When Na4SrP2 (space group R-3m) is calculated with r²SCAN+rVV10 with independent particles and r²SCAN+rVV10's gap, where absorption reaches 1 per μm, the E(α = 1 μm⁻¹) is 1.48 eV.

When wurtzite ZnTe is calculated with r²SCAN+rVV10 with independent particles and r²SCAN+rVV10's gap, where absorption reaches 1 per μm, the E(α = 1 μm⁻¹) is 1.98 eV.

When InSnCl3 (space group Cmc21) is calculated with r²SCAN+rVV10 with independent particles and HSE06's gap, where absorption reaches 1 per μm, the E(α = 1 μm⁻¹) is 2.60 eV.

We ran r²SCAN+rVV10 with independent particles and r²SCAN+rVV10's gap, where absorption reaches 1 per μm on BaNb2WSe6 (space group R32) (remark: by direct transitions alone, 0.11 eV above the indirect gap) and found that its E(α = 1 μm⁻¹) is 1.30 eV.